First-principles data

r²SCAN on HSE06 geometries run on θ-Al2O3, Mg_Al, charge +1, spin 1, on the Al site with 6 O at a mean 1.93 Å, about Cs symmetry, nucleus: O with 3 Al at 1.77 to 1.90 Å, 3.06 Å from the atom with the most spin finished: quadrupole coupling eQVzz/h of ¹⁷O = 1.92 MHz, net spin on the atom (in its Voronoi cell) = 0.048 electrons